Simulation summary

| crystal | space group | theory | elastic constant (C44) [GPa] | elastic constant (C55) [GPa] | elastic constant (C66) [GPa] | elastic constant (C15) [GPa] | elastic constant (C25) [GPa] | elastic constant (C35) [GPa] |
|---|---|---|---|---|---|---|---|---|
| Sr₂ZnBiN | No. 11 | r²SCAN+rVV10 | 31.8 | 24.1 | 33.5 | 5.5 | 1.4 | 3.4 |